Crystal; Space group; System; Functional; Remark; Result
TiW4(101) slab; I4/m, tetragonal; 8.6 Å film; mBEEF; doubtful: it includes the strain energy of another functional's geometry; surface energy σ 3.54 J m-2
Co2CuSn4(10-11) slab; R-3m, rhombohedral; 10.5 Å film; HSE03; -; electron work function 4.38 eV